{"formula": "wurtzite GaAs", "sg": "P6₃mc", "xc": "HSE06 hybrid DFT", "calculated least direct gap [eV]": 1.44, "observed": "GaAs (zincblende, F-43m): band gap 1.4 eV"}
{"formula": "TiTa₂C₂ (titanium tantalum carbide)", "sg": "C2/c", "xc": "r2SCAN meta-GGA", "shear modulus [GPa]": 105, "Young's modulus [GPa]": 275}
{"formula": "Magnéli phase V5O9", "sg": "P-1", "case": "(10-2) surface", "xc": "r²SCAN+rVV10", "work function [eV]": 4.97}
{"formula": "Cu₂MnI₄ (copper manganese iodide)", "sg": "I4̄2m", "xc": "r²SCAN+U", "volume [Å³ per atom]": 32.7}
{"formula": "Ti₃AlC₂ MAX phase", "xc": "r2SCAN meta-GGA", "calculated band gap [eV]": 0.00, "observed": "band gap 0 eV (MAX phase, a metal, no gap)"}
{"formula": "Sr₄SbAsO", "sg": "I4mm", "xc": "AFQMC on cohesion (against r²SCAN+rVV10)", "correction by AFQMC to the cohesive energy [eV per atom]": -0.27}
{"formula": "(110)-oriented chalcopyrite BeGeP₂ surface", "xc": "r2SCAN meta-GGA", "surface energy [J/m²]": 1.12}
{"formula": "CrVO₃ (chromium vanadium oxide)", "sg": "R3c", "xc": "r²SCAN+U", "shear modulus [GPa]": 106, "Young's modulus [GPa]": 275}
{"formula": "(001)-oriented perovskite GdNiO₃ surface", "sg": "Pnma", "xc": "r2SCAN meta-GGA", "surface energy [J/m²]": 1.51}
{"formula": "alpha′-FeCo", "xc": "DFT (PBEsol)", "calculated band gap [eV]": 0.00, "observed": "FeCo (phase not stated): band gap 0 eV (metallic, no gap)"}
{"formula": "Sr₂SiS₄", "sg": "P2₁/m", "xc": "AFQMC on cohesion (with the RPA's size correction)", "cohesive energy by AFQMC [eV per atom]": 4.73, "share of the cohesive energy that comes from correlation [%]": 32}
{"formula": "Ag₄(SO₄)Te", "sg": "P2₁3", "xc": "r2SCAN meta-GGA", "shear modulus [GPa]": 16, "Young's modulus [GPa]": 43}